Calculated properties

With DD-PBE0 on HSE06 geometries, we obtain for Sn$_\text{Hf}$-Ba$_\text{Hf}$ in monoclinic hafnia (charge -1, spin 1/2, about C1 symmetry, nucleus: Ba with 8 O at 2.38 to 3.21 Å, part of the defect, 4.43 Å from the atom with the most spin) (remark: the isotropic part lacks core polarization) an isotropic ¹³⁷Ba hyperfine coupling a of 79.8 MHz and an axial ¹³⁷Ba hyperfine coupling b (A∥ = a + 2b) of 24.5 MHz.